DFT results

Within DFT-r2SCAN, Sb at the bcc Mo Σ13 (510)[001] symmetric tilt boundary (A = 0.76 nm² per solute) (remark: this method missed its lab check) is found to have a ΔE_seg for the most stable segregation site, bulk Mo substitutional reference (negative = attractive) of -1.10 eV.
interstitial O near the amorphous-SiO2-on-amorphous-InGaZnO4 interface (model 2) (0.4 Å deep in the amorphous SiO2 measured from interface #2, number of bonds: 2 to O for charge +2 e, 1 to Si and 2 to Zn for charge -2 e) was studied in HISS (remark: one site in one model; includes a wider rearrangement of the stack; the same calculation in HSE06 missed its lab check), where its 0/-1 CTL referenced to the VBM of amorphous InGaZnO4 equals 1.94 eV.